Calculated properties

crystal, system, theory, remark, result
O_As near the Al2O3/As-terminated In0.5Ga0.5As(001) interface, "9.4 Å into the In0.5Ga0.5As from interface 2, the lower As-terminated (001) face of In0.5Ga0.5As against Al2O3, at a site bonded to 2 Ga + 2 In", HSE06, one site in one model; one charge is only metastable; this method missed its lab check, "thermodynamic transition level ε(+1/-1) relative to the valence band maximum of amorphous Al2O3 4.31 eV; E_c − E(+1/-1), amorphous Al2O3 1.13 eV; 0/-1 CTL relative to the In0.5Ga0.5As VBM 0.58 eV; conduction band minimum of In0.5Ga0.5As minus the (0/-1) charge transition level -0.06 eV; thermodynamic transition level ε(0/-1) relative to the valence band maximum of amorphous Al2O3 4.17 eV; E_c − E(0/-1), amorphous Al2O3 1.27 eV"
O vacancy with 2 N in place of 2 O beside it near the interface of amorphous Al2O3 on amorphous SiO2, "z = 1.2 Å into amorphous Al2O3, with z = 0 at interface 1", TASK, one site in one model; one charge is only metastable; the glass itself may hold the carrier; includes a wider rearrangement of the stack; the same calculation in HSE06 missed its lab check, thermodynamic transition level ε(+2/+1) relative to the valence band maximum of amorphous Al2O3 -0.63 eV